Calculated properties

clean copper (100) surface, ordered monolayer of the alkyne C12H5F17 (R-C≡CH → RCC* + ½ H2, R = 1H,1H,2H,2H-perfluorodecyl), coverage 2.25 molecules nm⁻², 1 per surface cell | r2SCAN+rVV10 on rev-vdW-DF2 geometries (remark: this kind of calculation missed its lab check; such changes were mostly too negative) | work-function modification Δϕ due to the coating -0.30 eV
WF6 on AlN(0001) with 0.75 F per top Al atom, molecular adsorption, coverage 1.00 nm⁻² | HSE06-D3//r2SCAN+rVV10 (remark: not checked against measurements; the slab has an unscreened polarization field; a bond of the surface opens) | E_slab+ads − E_slab − E_ads,free -2.22 eV
hydroxylated (0001) surface of α-Al2O3 at a bridging OH coverage of 15.3 nm⁻², band of the bend of OH bonded to two Al (mixed with the rock of CH3 bonded to Si; the lower in wavenumber of 2 such; 6 modes per cell) at the reacting site before the step O-SiMe3* + TiCl4 → O-TiCl3* + SiMe3Cl (earlier: SiMe3(NMe2) binds at O-H and loses NMe2 as HNMe2), simulation cell of 1.4 nm² | DFT-PBEsol (remark: such values missed their lab check in r2SCAN+rVV10) | harmonic freq. (intensity-weighted avg.) 841 cm⁻¹
wz-SrO with 1 Be in place of Sr in 16 formula units, at zero stress | DFT (LDA) (remark: not checked against measurements; the wurtzite cell's phonons weren't tested) | polymorph energy relative to rock salt 172.9 meV per formula unit
α-cristobalite SiO2(101) with 4.9 single silanols per nm², band of the rock of CH3 bonded to N (mixed with the rock of CH3 bonded to C; the higher in wavenumber of 2 such; one mode per cell) at the reacting site before the step O-Hf(NEtMe)(OH)2* + H2O → O-Hf(OH)3* + HNEtMe (earlier: Hf(NEtMe)4 binds at O-H and loses NEtMe as HNEtMe, then H2O replaces the grafted group's NEtMe with OH, releasing HNEtMe (twice)), 1.6 nm² cell | r2SCAN+rVV10 (remark: not checked against measurements) | surface-normal component of the infrared intensity per cell 13 km/mol
gas-phase reaction Ru(PF3)4 → Ru(PF3)3 + PF3 | a collision-limit estimate on ωB97M(2)//PBE0-D3(BJ) (remark: not checked against measurements; a ground state's spin is unsure) | upper limit of log10 k∞ (k∞ in s⁻¹) at 200 °C -1.3 | upper limit of log10 k∞ (k∞ in s⁻¹) at 300 °C 2.3
Cl-covered Ta(110) at a coverage of 6.5 Cl atoms/nm², starting from the clean surface, reaction 1/2 Cl2(g) → Cl(surface), cell area 0.92 nm² | r2SCAN+rVV10 (remark: this method missed its lab check) | average reaction energy from zero to this coverage -3.64 eV | interval-averaged reaction energy (coverage from 4.3/nm² to the current coverage) -3.48 eV
La at the Ti site in amorphous HfO2 and amorphous SiO2 between TiN(001) electrodes with 1.7 additional O per nm², 0.6 Å from the outermost electrode plane at interface 1 (with a-HfO2), site bonded to 5 N and 1 O, 8.6×10¹³ cm⁻² | DFT-PBEsol (remark: one site in one model) | net atomic charge of La from Bader analysis 1.73 e
ditungsten carbide (W2C) (P-31m, trigonal), vacancy-mediated migration of Ir, occupying the W lattice site, associated with a missing W atom | optB86b-vdW on r2SCAN geometries (remark: not checked against measurements; activation energies built on it missed their lab check) | migration energy along [001] 2.84 eV | upper bound on the 3D migration barrier 3.02 eV | highest transition-state energy among the impurity hops, referenced to the ground-state impurity–vacancy complex 2.08 eV
Ru (P63/mmc), randomly placed Cu atoms on Ru sites, 12.0 per 100 lattice sites | LDA on PBEsol geometries | electronic density of states at the Fermi energy, N(EF) 0.86 states/(eV atom)
zinc-blende GaAs (F-43m), vacancy of As next to interstitial H, net spin 0 μB at charge 0 and 1 μB at charge -1, in a metastable form at charge 0 and -1 | DFT-HSE06 (remark: one charge is never the lowest (negative U); other motions may carry the capture; from an extrapolated curve; such barriers missed their lab check, and real ones can be far lower) | Marcus activation energy for hole capture by the defect in charge state -1 0.36 eV
a shorted capacitor of wurtzite Ga0.67Sc0.33N (0001) between Zr-ended ZrN(111) electrodes, 8 cation planes thick, ordered alloy with zigzag chains of the rarer cation, rock-salt ZrN strained to fit the film, single domain, at the interface that the polarization points away from | r2SCAN+rVV10 (remark: not checked against measurements; an interface reacted) | distance between the film's outermost cation plane and the first electrode plane 2.38 Å | Δz_buckling (first electrode layer) 0.01 Å | area-normalized Bader charge of the adjacent half-electrode 7.38 e/nm² | average Bader charge of the film's outermost N atoms -1.80 e | largest outward offset of the film's N from its terminal cation layer 0.78 Å
ordered In0.25Al0.75P (P-43m, cubic), Ni at the Al position, ordered alloy | DFT-r2SCAN (remark: this charge state isn't settled) | nearest-neighbour Ni–P distance, charge state +1 2.22 Å | off-center distance of the Ni dopant, charge state +1 0.08 Å
shorted ferroelectric capacitor of (001)-oriented ZrO2 (space group Pca2_1) with VO2-terminated SrVO3(001) electrodes, 8 cation layers thick, cubic perovskite SrVO3 electrodes strained to the film, abrupt single-domain model, P relative to cubic fluorite | RPBE on r2SCAN+rVV10 geometries (remark: the same calculation in r2SCAN+rVV10 missed its lab check; the electrode is strained by up to 6.3%; an electrode reconstructed; sensitive to spin; includes any change in the interface's bonding) | switching-induced shift of the electron injection barrier (P away from minus toward the electrode) -1.34 eV
ScAl (Pm-3m), Cr migration by the vacancy mechanism, on Sc's site, paired with a vacancy of Sc | DFT-r2SCAN (remark: not checked against measurements) | solute–vacancy binding enthalpy at 0 K (positive when the pair is bound) 0.08 eV
a-In–Ga–Zn–O with cation ratio In:Ga:Zn = 3:2:1, In atom (bonded to 6 O; to 7 O without the defect; 3.73 Å from the defect) at an O vacancy holding one H (charge -1; as H on metal; the missing O was bonded to 1 In, 2 Ga and 1 Zn; nearest metals Ga at 1.8 Å, Ga at 2.2 Å, In at 2.5 Å, Ga at 3.0 Å and Zn at 3.2 Å) | DFT-r2SCAN (remark: such values missed their lab check, which had only other elements; a learned potential made the glass; it may ionize in a larger cell; metals trap two of the electrons, and in HSE06 such forms are almost never as stable as charge +1; includes a lasting rearrangement of the glass) | quadrupole coupling constant C_Q of ¹¹⁵In 166 MHz | electric-field-gradient (EFG) asymmetry η 0.29